Calculated properties

Task: estimate the PBE0-D3(BJ)//ωB97X-D3(BJ) result for the gas-phase dissociative electron attachment e⁻ + BMe2Cl → BMeCl⁻ + CH3 (remark: not checked against measurements).
Answer: thermodynamic energy threshold E_thr at 0 K 3.92 eV